Computed values

SnPtS₂Te₂ (P2/m), uniaxial [100] strain of -2.4% / r2SCAN+rVV10+SOC (remark: doubtful: the gap is so narrow that the bands may be crossed or inverted) / calculated direct band gap 0.218 eV
KBa₂BiO₅ (Immm), ε_biax = -3% in the (010) plane / r2SCAN+D3(BJ) / calculated direct band gap 2.287 eV
Fe₂CoGa (F-43m) / SevenNet-l3i5 (machine-learned potential) / softest optical mode frequency at q = 0 (negative if unstable) 147.2 1/cm
Ni₂CuIn (P4/mmm) / r²SCAN / K0 162 GPa
AuAg₄In₃ (P-6m2) / PET-OMat-S (machine-learned potential) / E_f 0.03 eV per atom
Mg₄Sb₂O (I4/mmm) / HSE (remark: without LO-TO splitting) / ω_max(Γ) 373 1/cm
CaMnSe₂O₈ (C2/m) / HSE / calculated density 3.652 g cm⁻³ / mean nearest-neighbour distance 1.729 Å / lattice constant a 8.522 Å / unit-cell edge length b 5.595 Å / c 7.269 Å / conventional unit-cell parameter β 91.32 degrees
LaRh₂In₃ (P6/mmm) / GGA-PBEsol / cell volume per atom 21.1 Å3/atom